Computed values

compound & case & method & remark & maximum bond angle θ(F-Ir-O) [°] \\
\hline
gaseous IrF3(OH)⁺ & singlet, cation of: trifluoro(hydroxo)iridium & ωB97X-D3(BJ) & a ground state's spin is unsure & 117 \\